PBEsol ΔSCF on r2SCAN+rVV10 geometries run on hydroxylated (0001) surface of wurtzite ZnO with 5.6 bridging OH groups per nm², surface Zn atom (bonded to 3 O, and to O of the adsorbate; 1.4 Å below the adsorbate-free surface's top heavy atom) beside the adsorbed product of the step OH* + MeOH → OMe* + H2O, adsorbed at a surface density of 0.92 × 10¹⁴ per cm² (remark: the slab has an unscreened polarization field; the slab's own field lowers the top's lines by roughly 0.2 eV against the substrate's; its calibration, in a metal, may not carry over; the product may have lower forms) finished: Zn 2p3/2 BE (vs. E_vac of the adsorbate-free surface, one-point calibration to experiment) = 1024.29 eV